crystal  symmetry  theory  volume per atom [Å^3/atom]
Pd2Se3  R-3m  r2SCAN+rVV10  19.5